Simulation summary

Q: What does HSE06 give for PaOI in C2/m, monoclinic?
A: The calculated smallest direct gap is 0.95 eV.

Task: estimate the r2SCAN+U result for Ca2FeAl2HSi4BO16 in P-1.
Answer: calculated smallest direct gap 3.29 eV